amorphous InGaZnO4 of low density (5.24 g/cm³), Ga atom (bonded to 4 O at 1.80 to 1.93 Å), defect-free, quenched sample 3 / LAK on r2SCAN geometries (remark: such values missed their lab check; a learned potential made the glass) / quadrupole coupling C_Q of ⁷¹Ga 19.2 MHz
amorphous Ga2O3 (a-Ga2O3), Ga atom (bonded to 5 O; 3.76 Å from the defect) at an O vacancy holding one H (charge -1; as H on metal; the missing O was bonded to 3 Ga; nearest metals Ga at 1.7 Å, Ga at 1.9 Å, Ga at 2.3 Å, Ga at 3.4 Å and Ga at 3.6 Å) / HSE06 on r2SCAN geometries (remark: such values missed their lab check; a learned potential made the glass; metals trap two of the electrons, and in HSE06 such forms are almost never as stable as charge +1) / quadrupole coupling C_Q of ⁷¹Ga 20.4 MHz